DFT results

With transition-state theory on optB88-vdW//r²SCAN+rVV10, we obtain for (tert-butylimido)tris(dimethylamido)tantalum adsorbed on clean W(110) (1.13 nm² cell, gas at 10 Pa) (remark: not checked against measurements) a log10 of the equilibrium fractional coverage by the intact molecule at 250 °C, ignoring reactions of 0.0.
With B2GP-PLYP-D3(BJ)//ωB97X-D3(BJ), we obtain for the gas-phase dissociative ionization e⁻ + BaMe2 → BaMe + CH3⁺ + 2 e⁻ (remark: not checked against measurements) a thermochemical onset at 0 K of 11.69 eV.